r²SCAN run on NdPdSn(100) [Pnma], top layer Nd, then PdSn finished: tensile surface stress averaged over directions = 0.7 N/m
r²SCAN run on U2W3Si4 [P21/c], (001) surface, ending in half a plane of W over U finished: tensile surface stress averaged over directions = 2.5 N/m
r²SCAN+U+rVV10 run on Mn(H2PO4)2·2H2O(100) [P21/c], top layer half a layer of O, then H finished: tensile surface stress averaged over directions = 0.8 N/m
r²SCAN+rVV10 run on BaZnCl4(001) [Pbcn], top layer Cl, then Cl and BaZn finished: tensile surface stress averaged over directions = 0.4 N/m
r²SCAN run on LaNi2B2C [I4/mmm], (112) surface, ending in B over LaNi2C finished: tensile surface stress averaged over directions = 1.2 N/m
r²SCAN run on FePd3Pt4 [I4/mmm], (114) surface, ending in FePd3Pt4 over FePd3Pt4 finished: tensile surface stress averaged over directions = 3.2 N/m
r²SCAN+rVV10 run on antiperovskite La3InO [Pm-3m], (110) surface, ending in half a plane of La over LaInO finished: tensile surface stress averaged over directions = 0.5 N/m
r²SCAN run on SrMg4Ga2(010) [Cmmm], top layer 2 Mg, then Ga finished: tensile surface stress averaged over directions = 0.1 N/m